Na4GaAl2Ge3O12Br (space group Cc) by DFT-r2SCAN -> mass density 3.09 g/cc, energy relative to the most stable decomposition products -4 meV atom⁻¹, cohesive energy per atom 4.93 eV atom⁻¹